- tetragonal TiFeSb(210) slab (P4$_2$/mmc, tetragonal): DFT (r2SCAN) surface energy 1.39 J m⁻²
- Ba3Fe2TiO8 (P4/mmm), (110) surface: r²SCAN+U (remark: may be polar) surface energy 2.28 J m⁻²
- tetragonal TiVAl$_2$(213) slab (I4/mmm, tetragonal): DFT (PBEsol) surface energy 2.18 J m⁻²
- trigonal GaSCl(0001) slab (P3m1, trigonal): r²SCAN+rVV10 (remark: may be polar) surface energy 0.19 J m⁻²
- Ca4HfTi3O12 (P21/c), (001) surface: DFT (r2SCAN) surface energy 1.30 J m⁻²
- triclinic BiGe$_7$O$_{15}$F(10$\bar{1}$) slab (P1, triclinic): DFT (r2SCAN) (remark: may be polar) surface energy 0.79 J m⁻²
- cubic RhSbSe(201) slab (P2$_1$3, cubic): DFT (r2SCAN) surface energy 1.24 J m⁻²
- orthorhombic HfTi$_4$N$_6$(130) slab (Cmcm, orthorhombic): DFT (r2SCAN) surface energy 1.66 J m⁻²
- orthorhombic YPdSb(100) slab (Pnma, orthorhombic): r²SCAN+rVV10 surface energy 1.47 J m⁻²
- hexagonal V$_2$Ru$_3$Ir$_3$(20$\bar{2}$1) slab (P$\bar{6}$m2, hexagonal): DFT (r2SCAN) surface energy 2.88 J m⁻²
- rhombohedral Fe$_6$CoGe(11$\bar{2}$0) slab (R$\bar{3}$m, rhombohedral): DFT (r2SCAN) surface energy 2.17 J m⁻²
- monoclinic ordered Hg$_{0.5}$Cd$_{1.5}$Nb$_2$O$_7$(110) slab (C2, monoclinic): DFT (r2SCAN) surface energy 1.02 J m⁻²
- SrNdAlGeO6 (P21/m), (11-1) surface: DFT (r2SCAN) surface energy 1.38 J m⁻²
- monoclinic MgZnGaSbN$_4$(010) slab (Pc, monoclinic): DFT (r2SCAN) surface energy 1.19 J m⁻²
- cubic Pd$_2$TiIn(331) slab (Fm$\bar{3}$m, cubic): DFT (r2SCAN) surface energy 1.53 J m⁻²
- Sc2TiO5 (Cmc21), (110) surface: DFT (r2SCAN) surface energy 0.91 J m⁻²